rhombohedral Cu7HgTeI7 [R3m] was studied in r2SCAN, where its net magnetic moment μ equals 0.00 μ_B/atom.
Within PBEsol, cubic TiWBe2 [Fm-3m] is found to have a net magnetic moment μ of 0.00 μ_B/atom.
trigonal MgTa2O6 (magnesium tantalate) [P321] was studied in HSE06, where its net magnetic moment μ equals 0.00 μ_B/atom.
rhombohedral Ti3TaN4 [R-3m] was studied in r2SCAN, where its net magnetic moment μ equals 0.00 μ_B/atom.